Computed values

## FeMg₁₁GdSi₁₁O₃₆ in No. 6
r2SCAN results
remark: the magnetic order is undecided
maximum local magnetic moment: 6.83 μ_B
magnetization: 0.05 T
ferromagnetic stabilization energy relative to the lowest competing magnetic order: -9.8 meV per magnetic atom

## Nb-Sn compound Nb₃Sn in No. 123
r2SCAN results
maximum local magnetic moment: 0.73 μ_B
magnetization: 0.00 T
absolute spin polarisation at the Fermi level: 0.00 %
ferromagnetic stabilization energy relative to the lowest competing magnetic order: -22.1 meV per magnetic atom

## Sr₂TaVO₆ (strontium tantalum vanadium oxide) in No. 139
r2SCAN+U results
maximum local magnetic moment: 1.47 μ_B
magnetization: 0.00 T
ferromagnetic stabilization energy relative to the lowest competing magnetic order: -11.3 meV per magnetic atom

## GdBe₂Ge₂ (gadolinium beryllium germanide) in No. 139
r2SCAN results
maximum local magnetic moment: 7.09 μ_B
magnetization: 0.00 T
absolute spin polarisation at the Fermi level: 0.00 %
ferromagnetic stabilization energy relative to the lowest competing magnetic order: -19 meV per magnetic atom

## La₄MgFe₂O₁₂ (lanthanum magnesium iron oxide) in No. 148
r2SCAN+U results
maximum local magnetic moment: 2.62 μ_B
magnetization: 0.00 T
ferromagnetic stabilization energy relative to the lowest competing magnetic order: -10 meV per magnetic atom

## La₄Cu₃RhO₁₂ (lanthanum copper rhodium oxide) in No. 14
r2SCAN results
maximum local magnetic moment: 0.76 μ_B
magnetization: 0.00 T

## β-MnS
r2SCAN results
maximum local magnetic moment: 4.12 μ_B
magnetization: 0.00 T
ferromagnetic stabilization energy relative to the lowest competing magnetic order: -195 meV per magnetic atom
observed: ordered moment 5 μB (β, for Mn, 4.7 K)

## Fe₂CoNiP₈ (iron cobalt nickel phosphide) in No. 1
r2SCAN results
remark: the magnetic order is undecided
maximum local magnetic moment: 0.78 μ_B
magnetization: 0.07 T
absolute spin polarisation at the Fermi level: 100 %
ferromagnetic stabilization energy relative to the lowest competing magnetic order: 0.0 meV per magnetic atom

## Pd₄₃Se₆ (palladium selenide) in No. 35
r2SCAN+rVV10 results
remark: the magnetic order is undecided
maximum local magnetic moment: 0.45 μ_B
magnetization: 0.15 T
absolute spin polarisation at the Fermi level: 45 %
ferromagnetic stabilization energy relative to the lowest competing magnetic order: 0.0 meV per magnetic atom

## Ni₇GaO₁₂ (nickel gallium oxide) in No. 146
r2SCAN results
remark: the magnetic order is undecided
maximum local magnetic moment: 1.50 μ_B
magnetization: 0.06 T
absolute spin polarisation at the Fermi level: 100 %
ferromagnetic stabilization energy relative to the lowest competing magnetic order: -6 meV per magnetic atom

## NiV2O6 in Pbam
r2SCAN+U results
remark: the magnetic order is undecided
maximum local magnetic moment: 1.68 μ_B
magnetization: 0.21 T
ferromagnetic stabilization energy relative to the lowest competing magnetic order: 0.0 meV per magnetic atom

## Ag₈CuV₇F₄₈ (silver copper vanadium fluoride) in No. 12
r2SCAN results
remark: the magnetic order is undecided
maximum local magnetic moment: 0.34 μ_B
magnetization: 0.00 T
ferromagnetic stabilization energy relative to the lowest competing magnetic order: 1 meV per magnetic atom

## InNi₇Ag₂₃KF₄₈ in No. 2
r2SCAN+U results
remark: the magnetic order is undecided
maximum local magnetic moment: 1.70 μ_B
magnetization: 0.07 T
ferromagnetic stabilization energy relative to the lowest competing magnetic order: -44 meV per magnetic atom

## Fe-Pt compound Fe₇Pt₂₄ in No. 221
r2SCAN results
maximum local magnetic moment: 3.59 μ_B
magnetization: 0.60 T
absolute spin polarisation at the Fermi level: 16 %
ferromagnetic stabilization energy relative to the lowest competing magnetic order: -12 meV per magnetic atom

## Y-Ni-Pd compound Y₃NiPd in No. 58
r2SCAN results
remark: the magnetic order is undecided
maximum local magnetic moment: 0.05 μ_B
magnetization: 0.03 T
absolute spin polarisation at the Fermi level: 13 %
ferromagnetic stabilization energy relative to the lowest competing magnetic order: 3 meV per magnetic atom

## NiSnO₃ (nickel tin oxide) in No. 148
HSE06 results
maximum local magnetic moment: 1.72 μ_B
magnetization: 0.00 T
ferromagnetic stabilization energy relative to the lowest competing magnetic order: -2 meV per magnetic atom